Calculated properties

[r2SCAN meta-GGA] ScMg2Cu in I4/mmm: cell volume per atom = 20 Å^3/atom
[r2SCAN meta-GGA] Y₂HfO₅ (100) surface in #63: γ_surf = 1.0 J m⁻²
[r2SCAN meta-GGA] Ta₂Ni₃Se₈ in #55, temperature: 300, carriers: holes, doping: 19: longitudinal elastic constant c_l (input to AMSET) = 65 GPa
[HSE06 hybrid DFT] Ag₂CdSnTe₂Se₂ in #1: computed smallest direct gap = 0.82 eV